According to hybrid DFT (HSE06), a regular As-As bond near the interface of Al2O3 on As-terminated In0.5Ga0.5As(001) (1.2 Å into the In0.5Ga0.5As from interface 1, the upper As-terminated (001) face of In0.5Ga0.5As against Al2O3, total charge +1, reaction: among the atoms of As-H-As, a step that breaks As-As and As-H and forms As-As, O-H and Al-O) (remark: one path at one site in one model; the products have a lower arrangement; not checked against measurements) has a reaction energy of 2.02 eV.

According to HISS, a Si dangling bond (backed by two O and one Si) near the interface of SiO2 on Si(001) (model 2) (0.9 Å into the amorphous SiO2 from interface 1, total charge 0, reaction: Si• + HCl → Si-Cl + H) (remark: one path at one site in one model; not checked against measurements) has a reaction energy of 0.16 eV.